Computed values

Formula, Space group, Method, Result, experiment
BiInS3 (bismuth indium sulfide), Pnma, r²SCAN+rVV10, density 5.84 g cm⁻³; decomposition energy ΔEd (compound minus competing phases) -6 meV atom⁻¹; cohesive energy of the solid 3.49 eV per atom, -
Hf3Ru3GeAs2, P-62m, r²SCAN, density 12.16 g cm⁻³; cohesive energy of the solid 6.15 eV per atom; Fermi-level density of states 0.447 per eV per atom, -
In5AsSe9, P6_3cm, r²SCAN+rVV10, density 5.92 g cm⁻³; cohesive energy of the solid 3.30 eV per atom, -
Hf3Te2 (hafnium telluride), I4/mmm, r²SCAN+rVV10, density 10.60 g cm⁻³; decomposition energy ΔEd (compound minus competing phases) -31 meV atom⁻¹; cohesive energy of the solid 5.72 eV per atom; Fermi-level density of states 0.38 per eV per atom, -
Ca4Cu3NiV4O16(OH)4, P-1, r²SCAN, density 3.90 g cm⁻³; decomposition energy ΔEd (compound minus competing phases) -1 meV atom⁻¹; cohesive energy of the solid 5.27 eV per atom, -
Pb2ZrGeO6, R3m, r²SCAN, density 8.77 g cm⁻³; decomposition energy ΔEd (compound minus competing phases) 62 meV atom⁻¹; cohesive energy of the solid 5.36 eV per atom, -
Li2BeBCN, P-6m2, r²SCAN, density 2.16 g cm⁻³; decomposition energy ΔEd (compound minus competing phases) 37 meV atom⁻¹; cohesive energy of the solid 4.94 eV per atom, -
antiperovskite Mn3CuN, Pm-3m, r²SCAN, density 6.60 g cm⁻³; decomposition energy ΔEd (compound minus competing phases) 24 meV atom⁻¹; cohesive energy of the solid 4.00 eV per atom; Fermi-level density of states 0.29 per eV per atom, -
ordered Tc3Ge0.5Si0.5, P4/mmm, GGA-PBEsol, density 10.49 g cm⁻³; decomposition energy ΔEd (compound minus competing phases) 68 meV atom⁻¹; Fermi-level density of states 0.73 per eV per atom, -
B2P2O7F2, P-3, r²SCAN, density 2.77 g cm⁻³; decomposition energy ΔEd (compound minus competing phases) 68 meV atom⁻¹; cohesive energy of the solid 5.63 eV per atom, -
layered LiTiO2, -, r²SCAN, density 3.95 g cm⁻³; decomposition energy ΔEd (compound minus competing phases) 35 meV atom⁻¹; cohesive energy of the solid 5.82 eV per atom; Fermi-level density of states 0.26 per eV per atom, "LiTiO2 (Fm-3m): density 3.8 g/cm³ (powder, cubic, disordered Li and Ti)"
La3Be2P4N11, P4bm, r²SCAN, density 4.82 g cm⁻³; decomposition energy ΔEd (compound minus competing phases) 52 meV atom⁻¹; cohesive energy of the solid 5.49 eV per atom, -
BiFe2SbO6, R3, r²SCAN+U, density 6.95 g cm⁻³; decomposition energy ΔEd (compound minus competing phases) 65 meV atom⁻¹, -
Sr2Mg2CrH8 (strontium magnesium chromium hydride), R-3m, r²SCAN+rVV10, density 2.86 g cm⁻³; decomposition energy ΔEd (compound minus competing phases) 162 meV atom⁻¹; cohesive energy of the solid 2.61 eV per atom, -
Ba3Nb2O7 (barium niobium oxide), I4/mmm, r²SCAN, density 6.50 g cm⁻³; cohesive energy of the solid 6.31 eV per atom; Fermi-level density of states 0.23 per eV per atom, -
AlSi8As, R3m, r²SCAN+rVV10, density 2.63 g cm⁻³; decomposition energy ΔEd (compound minus competing phases) 32 meV atom⁻¹; cohesive energy of the solid 4.62 eV per atom, -
CsHgSbTe3, Cc, r²SCAN, density 5.97 g cm⁻³; decomposition energy ΔEd (compound minus competing phases) -10 meV atom⁻¹; cohesive energy of the solid 2.26 eV per atom, -
dimorphite (As4S3), -, r²SCAN+rVV10, density 3.60 g cm⁻³; decomposition energy ΔEd (compound minus competing phases) 14 meV atom⁻¹; cohesive energy of the solid 3.19 eV per atom, "density 3.6 g/cm³ (dimorphite (II), synthetic)"
CoAlO3 (cobalt aluminum oxide), R3c, r²SCAN+U, density 5.22 g cm⁻³; decomposition energy ΔEd (compound minus competing phases) 24 meV atom⁻¹, -
LuZn2AuTe4 (lutetium zinc gold telluride), R3m, r²SCAN+rVV10, density 7.28 g cm⁻³; decomposition energy ΔEd (compound minus competing phases) 72 meV atom⁻¹; cohesive energy of the solid 3.41 eV per atom, -
Rb12Ba6O (rubidium barium oxide), R-3, r²SCAN, density 2.02 g cm⁻³; decomposition energy ΔEd (compound minus competing phases) 137 meV atom⁻¹; cohesive energy of the solid 1.42 eV per atom; Fermi-level density of states 0.80 per eV per atom, -
LiAlSiS4, I-4, r²SCAN, density 2.12 g cm⁻³; decomposition energy ΔEd (compound minus competing phases) 5 meV atom⁻¹; cohesive energy of the solid 4.26 eV per atom, -
SrCo2Al9 intermetallic, I4_1/amd, r²SCAN, density 3.86 g cm⁻³; decomposition energy ΔEd (compound minus competing phases) 89 meV atom⁻¹; cohesive energy of the solid 3.94 eV per atom; Fermi-level density of states 0.45 per eV per atom, "SrCo2Al9 (P6/mmm): density 3.49 g/cm³ (single crystal, measured density)"
Ag2CdSnSe4, I-4, r²SCAN, density 5.64 g cm⁻³; decomposition energy ΔEd (compound minus competing phases) -12 meV atom⁻¹; cohesive energy of the solid 2.94 eV per atom, "Ag2CdSnSe4 (orthorhombic, Cmc21): density 5.821 g/cm³ (calculated from X-ray cell)"
Rh3AlBi2 intermetallic, P6_3/mcm, r²SCAN, density 10.39 g cm⁻³; decomposition energy ΔEd (compound minus competing phases) 345 meV atom⁻¹; cohesive energy of the solid 4.23 eV per atom; Fermi-level density of states 0.33 per eV per atom, -
Al2V2S5 (aluminum vanadium sulfide), R3m, r²SCAN+rVV10, density 3.09 g cm⁻³; decomposition energy ΔEd (compound minus competing phases) 13 meV atom⁻¹; cohesive energy of the solid 4.92 eV per atom, -
TaCr2 intermetallic, Fd-3m, LDA, density 12.04 g cm⁻³; decomposition energy ΔEd (compound minus competing phases) -56 meV atom⁻¹; Fermi-level density of states 1.03 per eV per atom, TaCr2 (phase not stated): density 11.23 g/cm³ (X-ray density)
Na3GaV2O4 (sodium gallium vanadium oxide), C2/m, r²SCAN, density 4.07 g cm⁻³; decomposition energy ΔEd (compound minus competing phases) 57 meV atom⁻¹; cohesive energy of the solid 4.58 eV per atom; Fermi-level density of states 0.21 per eV per atom, -
La2Ni2I (lanthanum nickel iodide), P-6m2, r²SCAN, density 6.64 g cm⁻³; decomposition energy ΔEd (compound minus competing phases) 7 meV atom⁻¹; cohesive energy of the solid 4.46 eV per atom; Fermi-level density of states 0.89 per eV per atom, -
h-MgO, P63/mmc, r²SCAN, density 3.04 g cm⁻³; cohesive energy of the solid 5.19 eV per atom, MgO (Fm-3m): cohesive energy 5.2 eV per atom (from formation heats); MgO (phase not stated): density 3.5995 g/cm³ (77.4 K)
Ba3ScBi3, C2/m, r²SCAN, density 5.86 g cm⁻³; decomposition energy ΔEd (compound minus competing phases) 40 meV atom⁻¹; cohesive energy of the solid 3.50 eV per atom, -
LaBiTeO6, P2_12_12_1, r²SCAN, density 7.09 g cm⁻³; decomposition energy ΔEd (compound minus competing phases) -3 meV atom⁻¹; cohesive energy of the solid 4.84 eV per atom, -